DFT results

r2SCAN run on Cs2NaIrCl6 (space group Fm-3m), +1.6% uniaxial strain along [110] finished: density = 4.168 g/cm³, mean distance to the nearest neighbour = 2.663 Å, shortest distance from Cs to its first shell of neighbours = 3.636 Å, longest distance from Cs to its first shell of neighbours = 3.710 Å, mean transverse strain = -0.407 %
r2SCAN run on ordered In0.8Al0.2Bi (space group I-4, #82) finished: density = 6.839 g/cm³, mean distance to the nearest neighbour = 2.842 Å, lattice constant a = 10.55 Å, lattice constant c = 6.677 Å, mean distance from Bi to its 4 nearest neighbours = 2.892 Å
r2SCAN run on AuNi4 (space group C2/m, #12) finished: density = 11.69 g/cm³, mean distance to the nearest neighbour = 2.470 Å, lattice constant a = 4.538 Å, lattice constant b = 2.621 Å, lattice constant c = 10.42 Å, β of the conventional cell = 98.37 °
r²SCAN+D3(BJ) run on ordered SnS1.75Se0.25 (space group Cm, #8) finished: density = 4.573 g/cm³, mean distance to the nearest neighbour = 2.580 Å, lattice constant a = 24.19 Å, lattice constant b = 3.681 Å, lattice constant c = 6.372 Å, β of the conventional cell = 95.04 °
r2SCAN run on NbAl2 (space group Cmmm) finished: density = 5.049 g/cm³, mean distance to the nearest neighbour = 2.701 Å, lattice constant a = 3.938 Å, lattice constant b = 12.49 Å, lattice constant c = 3.927 Å, mean distance from the Nb site to its 12 nearest neighbours = 2.859 Å
r2SCAN run on AlAgGeSeS3 (space group P1, #1) finished: density = 3.947 g/cm³, mean distance to the nearest neighbour = 2.303 Å, lattice constant a = 5.637 Å, lattice constant b = 5.750 Å, lattice constant c = 6.337 Å, mean distance from Se to its 3 nearest neighbours = 2.475 Å
r2SCAN run on NiIrW2 (space group Pmm2, #25) finished: density = 18.23 g/cm³, mean distance to the nearest neighbour = 2.669 Å, lattice constant a = 2.727 Å, lattice constant b = 4.348 Å, lattice constant c = 4.753 Å, mean distance from the Ir site to its 12 nearest neighbours = 2.716 Å
r2SCAN run on B4NPAs2 (space group Pm, #6) finished: density = 4.456 g/cm³, mean distance to the nearest neighbour = 1.815 Å, lattice constant a = 5.181 Å, lattice constant b = 3.144 Å, lattice constant c = 5.446 Å, β of the conventional cell = 90.19 °
r2SCAN run on ordered In0.75Al0.25P (space group P-4m2, #115) finished: density = 4.227 g/cm³, mean distance to the nearest neighbour = 2.491 Å, lattice constant a = 4.096 Å, lattice constant c = 11.60 Å, mean distance from the P site to its 4 nearest neighbours = 2.511 Å
r2SCAN run on ordered KNaS0.5Te0.5 (space group P4mm, #99) finished: density = 2.592 g/cm³, mean distance to the nearest neighbour = 3.055 Å, lattice constant a = 4.813 Å, lattice constant c = 7.851 Å, mean distance from the K site to its first shell of neighbours = 3.685 Å
r2SCAN run on PtPdMg2H8 (space group C2/m, #12) finished: density = 5.330 g/cm³, mean distance to the nearest neighbour = 1.692 Å, lattice constant a = 8.761 Å, lattice constant b = 4.555 Å, lattice constant c = 5.975 Å, β of the conventional cell = 110.6 °
r2SCAN run on Mo3Ti3Si4 (space group Amm2, #38) finished: density = 6.188 g/cm³, mean distance to the nearest neighbour = 2.472 Å, lattice constant a = 3.429 Å, lattice constant b = 9.287 Å, lattice constant c = 9.165 Å, mean distance from the Mo site to its first shell of neighbours = 2.565 Å
r2SCAN run on Hf2Zr4Ni5Ru (space group I4mm) finished: density = 9.450 g/cm³, mean distance to the nearest neighbour = 2.724 Å, lattice constant a = 4.502 Å, lattice constant c = 19.36 Å, mean distance from Ru to its 8 nearest neighbours = 2.779 Å, mean distance from Ni to its 8 nearest neighbours = 2.769 Å
r2SCAN run on Ag3InGa2Te6 (space group C2) finished: density = 5.850 g/cm³, mean distance to the nearest neighbour = 2.700 Å, lattice constant a = 14.51 Å, lattice constant b = 6.228 Å, lattice constant c = 9.044 Å, β of the conventional cell = 111.0 °
PBEsol run on Pd3Cu (space group Pmm2) finished: density = 11.43 g/cm³, mean distance to the nearest neighbour = 2.671 Å, lattice constant a = 2.697 Å, lattice constant b = 4.443 Å, lattice constant c = 4.643 Å, mean distance from the Cu site to its 12 nearest neighbours = 2.697 Å
r2SCAN run on Hg2SiSe2S2 (space group P1, #1) finished: density = 6.182 g/cm³, mean distance to the nearest neighbour = 2.312 Å, lattice constant a = 5.564 Å, lattice constant b = 5.610 Å, lattice constant c = 6.794 Å, mean distance from S to its nearest neighbour = 2.133 Å
HSE06 run on TiZrN2O (space group C2/m, #12) finished: density = 5.045 g/cm³, mean distance to the nearest neighbour = 2.026 Å, lattice constant a = 9.631 Å, lattice constant b = 4.130 Å, lattice constant c = 6.675 Å, β of the conventional cell = 114.8 °
r2SCAN run on FeReB2 (space group Amm2, #38) finished: density = 12.02 g/cm³, mean distance to the nearest neighbour = 2.023 Å, lattice constant a = 3.026 Å, lattice constant b = 3.010 Å, lattice constant c = 8.001 Å, mean distance from the Re site to its 7 nearest neighbours = 2.263 Å
r2SCAN run on ThCs2BrCl4I (space group I4mm, #107) finished: density = 3.980 g/cm³, mean distance to the nearest neighbour = 3.010 Å, lattice constant a = 7.934 Å, lattice constant c = 11.22 Å, mean distance from Br to its nearest neighbour = 2.851 Å, mean distance from Cl to its nearest neighbour = 2.675 Å
r2SCAN run on Ga4Mg4P3N (space group I4mm, #107) finished: density = 3.762 g/cm³, mean distance to the nearest neighbour = 2.268 Å, lattice constant a = 5.067 Å, lattice constant c = 16.61 Å, mean distance from N to its nearest neighbour = 1.859 Å, mean distance from P to its nearest neighbour = 2.298 Å
r2SCAN run on Cu4NaP3 (space group R-3m, #166) finished: density = 4.826 g/cm³, mean distance to the nearest neighbour = 2.358 Å, lattice constant a = 3.818 Å, lattice constant c = 30.25 Å, mean distance from the Na site to its 6 nearest neighbours = 2.968 Å
r2SCAN run on SrPb2SnO (space group P4/mmm) finished: density = 8.223 g/cm³, mean distance to the nearest neighbour = 2.716 Å, lattice constant a = 5.110 Å, lattice constant c = 4.924 Å, mean distance from the Pb site to its 2 nearest neighbours = 2.555 Å
r2SCAN run on InRhPdZn (space group F-43m) finished: density = 10.57 g/cm³, mean distance to the nearest neighbour = 2.709 Å, lattice constant a = 6.255 Å, mean distance from the In site to its 8 nearest neighbours = 2.709 Å
r2SCAN run on PbKCsF6 (space group P312, #149) finished: density = 3.835 g/cm³, mean distance to the nearest neighbour = 2.247 Å, lattice constant a = 6.497 Å, lattice constant c = 5.843 Å, mean distance from the K site to its 6 nearest neighbours = 2.641 Å